* elementary step H* + Ru(CH3CH(CH2)CH3)Cl3* → CH3CH(CH3)CH3* + RuCl3* on RuAl(100) (Al termination): RPBE//rev-vdW-DF2 (remark: this method puts whole depositions too far uphill; a bond is so stretched that an adsorbate may be little more than its pieces) reaction energy for separately adsorbed reactants and products -0.24 eV
* reaction Rh(cod)* + O* → Rh* + cyclo[CH(O)CH2CH2CHCHCH2CH2CH]* on Rh(211), cod: 1,5-cyclooctadiene: optB88-vdW//rev-vdW-DF2 (remark: this method puts whole depositions too far uphill) reaction energy for separately adsorbed reactants and products 1.01 eV
* amorphous HfO2 with 6.7 OH per nm², reaction O-H* + Hf(MeCp)2Me2 → O-Hf(MeCp)Me2* + MeCpH (Hf(MeCp)2Me2 = dimethylbis(methylcyclopentadienyl)hafnium) at a full inhibitor layer of bis(dimethylamino)dimethylsilane (bound by SiMe2(NMe2)2 + H* → SiC4H12N* + C2H7N; 1.7 per nm²), less one molecule per cell,, 1.19 nm² cell: rev-vdW-DF2//r2SCAN+rVV10 (remark: not checked against measurements; a surface atom is drawn up, over an unknown barrier; one patch of a glass that a learned potential made) reaction energy with the products still adsorbed, referenced to the separated reactants -0.14 eV, overall energy change of reaction from isolated reactants to isolated products 0.61 eV
* bare (0001) face of cobalt, reaction [C4H9S]* + HfCl4 → Cl* + [C4H9S]HfCl3 at a full inhibitor layer of butanethiol (bound by BuSH → C4H9S* + ½ H2; 6.1 per nm²), 1.47 nm² supercell: r2SCAN+rVV10 (remark: not checked against measurements) reaction energy with the products still adsorbed, referenced to the separated reactants 0.41 eV
* surface reaction SiBr2CH3(ad) → CH3(ad) + SiBr2(ad) on Si-terminated TiSi2(021) (C49 phase, axis order a < c < b): optB88-vdW//rev-vdW-DF2 (remark: not checked against measurements) reaction energy for separately adsorbed reactants and products -0.18 eV
* cyclo[CCHCHCHCHCH]_ad + O_ad → cyclo[CCHCHCCHCH]_ad + OH_ad on the (110) surface of W: rev-vdW-DF2 (remark: not checked against measurements) reaction energy for separately adsorbed reactants and products 1.18 eV
* bare (0001) face of ruthenium, reaction [C2H3O2]* + AlMe3 → Me* + [C2H3O2]AlMe2* (AlMe3 = trimethylaluminium) at a full inhibitor layer of acetic acid (bound by AcOH → C2H3O2* + ½ H2; 7.6 per nm²), 1.57 nm² supercell: r2SCAN+rVV10 (remark: not checked against measurements; a chelated product may be lower) reaction energy with the products still adsorbed, referenced to the separated reactants -0.75 eV
* F-transfer step from adsorbed BHF2 to the Mo(321) surface, BHF2* → BHF* + F*: RPBE//rev-vdW-DF2 (remark: not checked against measurements) reaction energy for separately adsorbed reactants and products -1.00 eV
* splitting of adsorbed MoO2Cl into adsorbed MoOCl and one oxygen adatom on the silicon-terminated (10-11) plane of hexagonal MoSi2: optB88-vdW//rev-vdW-DF2 (remark: this method puts whole depositions too far uphill) reaction energy for separately adsorbed reactants and products -0.05 eV
* amorphous SiO2 with 4.1 OH per 100 Å² of surface, reaction O-[C6H15Si]* + HfCp(NMe2)3 → O-Hf(C5H5)(NMe2)2* + [C6H15Si]NMe2 (HfCp(NMe2)3 = (cyclopentadienyl)tris(dimethylamido)hafnium) at a full inhibitor layer of butyl(dimethylamino)dimethylsilane (bound by SiMe2(nBu)(NMe2) + H* → SiC6H15* + C2H7N; 2.1 per nm²), 1.45 nm² supercell: optB88-vdW//r2SCAN+rVV10 (remark: not checked against measurements; a spectator ligand has slipped on or left its metal; one patch of a glass that a learned potential made; the slab has a lower form) reaction energy with the products still adsorbed, referenced to the separated reactants 1.42 eV
* reaction Ta((CH3)3CN)(N(CH3)2)2(NH)* → Ta((CH3)3CN)(N(CH3)2)2N* + H* on N-terminated ε-TaN(10-11): RPBE//rev-vdW-DF2 (remark: this method puts whole depositions too far uphill) reaction energy for separately adsorbed reactants and products -0.84 eV
* Si(111) with a full layer of H, one on each top Si atom, etch step (*Si)SiH2F → *SiF + SiH2(g) (SiH2 leaving), 1.15 nm² surface cell: HSE06-D3(BJ)//r2SCAN+rVV10 (remark: r2SCAN+rVV10 missed its lab check on desorption; a structure isn't fully relaxed) ΔE_rxn (to separated products) 3.16 eV
* otherwise Cl-covered Si(001)-2×1 with rebonded SB steps, reaction CH3* + H* → CH4(g) (recombinative desorption) at two neighbouring rebonded atoms at a step's foot (Ge-CH3 and Ge-H), 4.73 nm² cell: HSE06-D3(BJ)//r2SCAN+rVV10 (remark: not checked against measurements; a state with two lone dangling bonds may have a lower, spin-polarized form) reaction energy with products at infinite separation 1.47 eV, energy of reaction to the adsorbed products (desorption not included) 1.24 eV, desorption energy of the gas-phase product 0.23 eV
* reaction Si(CH3)3(N(C(CH3)(NCH3))(CH3))* → Si(CH3)2(N(C(CH3)(NCH3))(CH3))* + CH3* on Cu(111): r2SCAN+rVV10//rev-vdW-DF2 (remark: not checked against measurements) reaction energy for separately adsorbed reactants and products -0.03 eV
* the reaction CCCC* → CCC* + C* on Ir(111): RPBE//rev-vdW-DF2 (remark: not checked against measurements) reaction energy for separately adsorbed reactants and products -0.37 eV
* the reaction Al(CH3)2ClF* → Al(CH3)2Cl* + F* on Al/Ir-terminated IrAl(110): r2SCAN+rVV10//rev-vdW-DF2 (remark: this method puts whole depositions too far uphill) reaction energy for separately adsorbed reactants and products 0.58 eV
* clean (100)-oriented TiN surface, reaction MoCl5 → MoCl4* + Cl*, 1.16 nm² supercell: optB88-vdW//r2SCAN+rVV10 (remark: not checked against measurements) reaction energy with the products still adsorbed, referenced to the separated reactants -6.19 eV
* bromine transfer from adsorbed SiBrI to the Si-terminated TiSi(210) surface (b < c < a setting) to form adsorbed SiI: optB88-vdW//rev-vdW-DF2 (remark: not checked against measurements) reaction energy for separately adsorbed reactants and products 0.07 eV
* the reaction CH2NCH2* → CH2NCH* + H* on Ni/Si-terminated NiSi(111): rev-vdW-DF2 (remark: not checked against measurements) reaction energy for separately adsorbed reactants and products 0.15 eV
* reaction Al(N(CH3)2)(EtCp)* → Al(EtCp)* + N(CH3)2* on Al/Ni-terminated NiAl(110): optB88-vdW//rev-vdW-DF2 (remark: this method puts whole depositions too far uphill) reaction energy for separately adsorbed reactants and products 0.43 eV
* fragmentation of adsorbed Ta(C2H5)Cl4 into TaCl4 and C2H5 adspecies on Al-terminated Al3Ta(110): r2SCAN+rVV10//rev-vdW-DF2 (remark: this method puts whole depositions too far uphill; the program warned about an electronic state) reaction energy for separately adsorbed reactants and products -0.76 eV
* β-phase Si3N4(0001) with mixed surface termination, 6.0 NH2 plus 6.0 NH per nm², etch step (*N)2(*NH)SiF + COF2(g) → (*N)2SiF2 + *NH(COF) (COF2 breaking the Si-N back bond (to *NH)), 1.50 nm² surface cell: HSE06-D3(BJ)//r2SCAN+rVV10 (remark: not checked against measurements; other bonds change too) reaction energy from the separated reactants to the product, at the best site found 0.80 eV
* TiO2 glass, reaction Ti-O + HF → Ti-F + H-O of one molecule with one Ti-O bond, one typical bond, r = 1.92 Å, θ(Ti–O–Ti) = 97°/155° to it, nearest neighbors of attacked Ti: 6 O, of leaving O: 3 Ti: rev-vdW-DF2 on r2SCAN+rVV10 geometries (remark: the same calculation in r2SCAN+rVV10 missed its lab check on reaction energies; a learned potential made the glass; the search is unsure in glasses with a metal; the molecule splits at another bond first; the attacked bond doesn't fully break) reaction energy ΔE referenced to the isolated molecule and the bare glass, negative if favorable -0.01 eV
* Cl transfer from adsorbed cyclo[CH(SiCl3)CHCHCHCH] to the Si-terminated IrSi(011) surface (indexed with b < a < c) to form adsorbed cyclo[CH(SiCl2)CHCHCHCH]: optB88-vdW//rev-vdW-DF2 (remark: not checked against measurements) reaction energy for separately adsorbed reactants and products -1.60 eV